| Formula | Case | Method | ¹³C Fermi contact term a [MHz] | Anisotropic ¹³C HFC A_aniso (A∥ = A_iso + 2A_aniso) [MHz] | ∫(ρ↑ − ρ↓) dV over the atom's Voronoi cell [electrons] |
|---|---|---|---|---|---|
| diamond (C) | substitutional Pd (PdC), charge +1, spin 1/2, about C3v symmetry, nucleus: C with 4 C at 1.49 to 1.56 Å and 1 Pd at 2.51 Å, 1.49 Å from the atom with the most spin, mean of 3 alike | DD-PBE0 on HSE06 geometries | -18.6 | 1.01 | 0.001 |